Calculated properties

clausthalite (PbSe), 4 GPa
functional: PBE
calculated direct gap Eg,dir: 0.196 eV
experiment: PbSe (rocksalt, Fm-3m) at ambient pressure: smallest direct gap = 0.29 eV (300 K, direct)